| Crystal | Symmetry | Case | Functional | Result |
|---|---|---|---|---|
| wurtzite aluminum nitride | P6$_{3}$mc | defect pair of a nitrogen monovacancy and magnesium at the aluminum position, charge +1, spin 1/2, about Cs symmetry, nucleus: Al with 4 N at 1.87 to 1.92 Å, 2.98 Å from the atom with the most spin, mean of 2 alike | HSE06 hybrid DFT | ²⁷Al quadrupolar coupling constant -3.07 MHz; η$_{Q}$ 0.88; N↑ − N↓ in the atom's Voronoi cell 0.003 electrons; atomic s spin population ρ$_{s}$ (PAW sphere) 0.001 electrons; spin-up minus spin-down p occupation in the atom's PAW sphere 0.001 electrons; d-orbital spin population in the atom's PAW sphere 0.001 electrons |
| sapphire (alumina) | - | defect pair of magnesium at the aluminum position and carbon at the aluminum position, charge -1, spin 1/2, about C1 symmetry, nucleus: Al with 6 O at 1.83 to 2.08 Å, 3.14 Å from the atom with the most spin | DD-PBE0 on HSE06 geometries | ²⁷Al quadrupolar coupling constant 4.53 MHz; N↑ − N↓ in the atom's Voronoi cell 0.006 electrons |
| hexagonal boron nitride | - | defect pair of silicon at the boron position and aluminum at the boron position, at the measured lattice, charge 0, spin 1/2, about C1 symmetry, nucleus: Al with 4 N at 1.75 to 2.07 Å, part of the defect, 2.78 Å from the atom with the most spin | HSE06 hybrid DFT | ²⁷Al quadrupolar coupling constant 18.2 MHz; η$_{Q}$ 0.10; N↑ − N↓ in the atom's Voronoi cell 0.002 electrons; d-orbital spin population in the atom's PAW sphere 0.001 electrons |